HSE06 hybrid DFT run on missing O atom near the interface of amorphous SiO2 with amorphous InGaZnO4, at a depth of 5.4 Å in amorphous InGaZnO4 from interface 1, with 2 Ga, 1 In and 1 Zn nearest neighbors (remark: one site in one model; shallow levels aren't counted; a lower structure may be missing) finished: charge state stable throughout the band gap of amorphous InGaZnO4 = 2 e
r2SCAN meta-GGA run on W replacing Ga, plus added H, near the interface of an amorphous Al2O3 layer on amorphous InGaZnO4, at a depth of 0.5 Å in amorphous InGaZnO4 from interface 1 (remark: one site in one model; shallow levels aren't counted; the passivant doesn't stay bonded at the defect; includes a wider rearrangement of the stack) finished: charge state stable throughout the band gap of amorphous InGaZnO4 = 4 e